{"compound": "NiWO4", "space_group": "P2/c", "system": "Ru substituting for Ni, 1 in 4", "method": "HSE06", "remark": "not the ground state", "lattice constant a [Å]": 4.609, "lattice constant b [Å]": 5.701, "lattice constant c [Å]": 4.916, "mean distance from the doped site to its 6 nearest neighbours [Å]": 2.075, "change in volume per atom [%]": 0.623}
{"compound": "Y3PdAg2", "space_group": "P-3m1", "system": "(11-20) surface, 10.0 Å film", "method": "HSE06", "calculated band gap [eV]": 0.00}